trigonal Ge₂Ga₂Se₅ (space group P3̄m1) by DFT-LDA -> density of states within about 0.2 eV of the Fermi energy 0.215 states/eV per atom
orthorhombic Ta₂WGe₆ (space group C222), with the lattice vectors of V₂WGe₆ by DFT (PBE) -> density of states within about 0.2 eV of the Fermi energy 0.284 states/eV per atom
MnPtNi2 (space group Pmm2) by DFT (PBEsol) -> density of states within about 0.2 eV of the Fermi energy 0.961 states/eV per atom, spin polarization P close to the Fermi level 3.09 %, largest atomic spin magnetic moment 3.409 μ_B
Au6SnGe (space group Pmm2), -2.4% biaxial strain in the (001) plane by DFT (PBEsol) -> density of states within about 0.2 eV of the Fermi energy 0.301 states/eV per atom, mean in-plane stress σ∥ (positive = tensile) -2.434 GPa